DFT results

formula; space group; case; functional; remark; result; lab value
Hg3InGa2Te3I3; P31m, no. 157; -; HSE06+D3(BJ); -; compression modulus 26 GPa; -
Cu2SnSSe2; Cmc2_1, no. 36; (110) face, 11.8 Å thick film; optPBE-vdW; -; ionisation energy 5.21 eV; -
InAl2P2Sb; P3m1, no. 156; -; SevenNet-0 (machine-learned potential); -; compression modulus 61 GPa; -
ordered CdS0.5Se0.125Te0.375; Cm, no. 8; -; optB86b-vdW; -; calculated E_LUMO − E_HOMO 0.065 eV; -
Y3Sc3RhSi2; P-62m; -; LDA; -; calculated Eg 0.00 eV; -
BiSbSeTe2; R-3m; sheet, 3 layers; PBEsol+D3; doubtful; electron affinity χ 4.62 eV; -
HfTa5Mo6; Immm; -; HSE06; -; calculated Eg 0.00 eV; -
Ta3Si2; P4/mbm, no. 127; neutral missing Si atom, Si-rich environment, 30 atoms per supercell; HSE06; doubtful: it includes the strain energy of another functional's geometry; defect formation enthalpy ΔHf 1.85 eV; -
PdWP2; P63/mmc; C substituting for P, 1 in 16; r2SCAN; -; substitution energy 2.03 eV; -
BaCoRhGe2; I-4m2; (100) surface, 6.1 Å film; PBEsol+DMFT; -; "long-time d-shell moment in the paramagnet (maximum over sites) 0.336 μB; maximum equal-time d-shell moment 1.452 μB; ratio of the quasiparticle effective mass to the band mass 1.309"; -
Mg5Sc6Al; Cmmm, no. 65; substitutional Ag impurity at the Mg site (next to 6 Mg and 8 Sc), 1 of 15 replaced; HSE06; -; N(E) within ~0.4 eV of EF 0.677 states/eV per atom; -
Rh2Co3Ni; P3m1; -; PBEsol; -; "a-axis lattice constant 2.575 Å; lattice constant c 12.20 Å; density 10.46 g/cm3; mean nearest-neighbour (NN) spacing 2.468 Å; shortest interatomic distance d_min 2.412 Å"; -
RbScO2; I-42d, no. 122; -; LDA; doubtful: it includes the strain energy of another functional's geometry; E_f -2.99 eV/atom; -
LaAl3O6; C2/c, no. 15; substitutional Hf impurity at the La site, 1 of 4 replaced; r²SCAN+D3(BJ); -; substitution energy 3.39 eV; -
BaSr2O; Fd-3m; neutral O interstitial, 32-atom cell; PBEsol; doubtful: the moment doesn't fit the electron count, so bands are partly filled on this k-mesh; "net spin magnetic moment per cell 1.59 μB; maximum atom-resolved spin moment 0.101 μB"; -
nickel monoboride; Cmcm, no. 63; substitutional Al impurity at the Ni site, 1 of 12 replaced; r2SCAN; -; N(E) within ~0.4 eV of EF 0.364 states/eV per atom; -
Ta2Al; I4_1/amd, no. 141; substitutional Ti impurity at the Ta site (next to 6 Al and 6 Ta), 1 of 16 replaced; HSE06; -; substitution energy -0.21 eV; -
MgSnBi2; I-42d, no. 122; substitutional Pb impurity at the Sn site, dopant: Pb, 10%; TPSSh; doubtful; "calculated largest energy gap near the Fermi level 0.279 eV; calculated E_LUMO − E_HOMO 0.279 eV"; -
Sc5CSe4; I4/m, no. 87; substitutional I impurity at the Se site, 1 of 12 replaced; PBEsol; -; N(E) within ~0.4 eV of EF 0.488 states/eV per atom; -
Cu2Cr3SbS8; R-3m, no. 166; substitutional Fe impurity at the Cu site, 1 of 4 replaced; LDA; -; "N(E) within ~0.4 eV of EF 0.473 states/eV per atom; spin polarisation in the vicinity of the Fermi level 17.16 %; net spin magnetic moment per cell 19.64 μB; maximum atom-resolved spin moment 2.806 μB"; -
SnTe3; P4/nmm, no. 129; (100) face, 8.8 Å thick film; HSE06; doubtful; N(E) within ~0.2 eV of EF 0.372 states/eV per atom; -
Sc2AlNbO7; Cm, no. 8; (010) face, 13.3 Å thick film; r²SCAN+rVV10; -; ionisation energy 6.55 eV; -
Nb7Au; P4/mmm, no. 123; -; HSE06; -; N(E) within ~0.4 eV of EF 0.692 states/eV per atom; -
stannous sulfide; P4/nmm, no. 129; (001) face, 17.2 Å thick film; PBEsol; -; ionisation energy 4.30 eV; SnS (Pnma): ionisation energy 4.71 eV (single crystal, 300 K, XPS)
HfSnTe4; Cmc2_1, no. 36; neutral missing Hf atom, 36-atom host supercell, chemical potentials taken from the elemental phases; r²SCAN+D3(BJ); -; defect formation enthalpy ΔHf 4.33 eV; -
Sc2InSe; P63/mmc; (11-20) surface, 7.3 Å film; r2SCAN; -; work function Φ 3.09 eV; -
Ta2WMo6; -; (100) film, about 12 Å thick (on the ordered crystal's own axes), with Co for the outermost Mo; r2SCAN; -; N(E) within ~0.2 eV of EF 0.673 states/eV per atom; -
Cu2CrSe4; -; free-standing 2D crystal; HSE06; -; ionisation energy 5.45 eV; -
Zr3GaC; Cmcm, no. 63; -; HISS; -; calculated Eg 0.00 eV; -
Mg3HfNi4; P4/mmm, no. 123; neutral missing Mg atom (next to 1 Hf, 5 Mg and 8 Ni), 32-atom host supercell, chemical potentials taken from the elemental phases; r2SCAN; -; defect formation enthalpy ΔHf 2.34 eV; -
Ba3Ti2PbO9; P-3m1, no. 164; substitutional N impurity at the O site (next to 2 Ti), 1 of 18 replaced; SOGGA; -; "net spin magnetic moment per cell 1 μB; maximum atom-resolved spin moment 0.499 μB"; -
CaMgS2; Cmcm, no. 63; -; HSE06; -; E_f -1.87 eV/atom; -